- C15H11Cl2NO2 (P-1): r²SCAN+rVV10 number of electrons in occupied 2p states per C atom 2.7, occupied C 2p band center relative to the valence band maximum -5.10 eV, number of electrons in occupied 1s states per H atom 0.7, occupied H 1s band center relative to the valence band maximum -6.03 eV, number of electrons in occupied 2p states per O atom 4.6, occupied O 2p band center relative to the valence band maximum -3.46 eV
- Y6Zn5Ge (Cmmm): r²SCAN number of electrons in occupied 4p states per Ge atom 3.3, occupied Ge 4p band center relative to the Fermi level -2.31 eV